DFT results

Within DFT-r2SCAN, RuPdSi (No. 216) is found to have a resistivity at 300 K of 9 μΩ cm. Sr2Ga3Al4Si (No. 115) was studied in DFT-PBEsol, where its resistivity at 300 K equals 23 μΩ cm. Within DFT-r2SCAN, TaPt2 (No. 63) is found to have a resistivity at 300 K of 23 μΩ cm. Within DFT-r2SCAN, CaPdRhGe2 (No. 119) is found to have a resistivity at 300 K of 25 μΩ cm.